DFT results

Calculations on Si_Ge (5-fold site) in Fe2Ge3 (P-4c2) (substituted fraction x = 1/24) with HSEsol yield a calculated widest gap near the Fermi level of 0.623 eV and a calculated gap between filled and empty levels of 0.623 eV.
With MVS, we obtain for YCaS2(110) surface (P4/mmm) (d_slab = 5.5 Å) a calculated band gap of 0.00 eV.